{"formula": "Bi2OSI2", "sg": "P-4m2, #115", "xc": "r²SCAN+D4", "calculated VBM–CBM gap [eV]": 1.59}
{"formula": "CrB-type CuZr", "xc": "DFT (PBEsol)", "maximum distance from Zr to its first-shell neighbors [Å]": 3.297}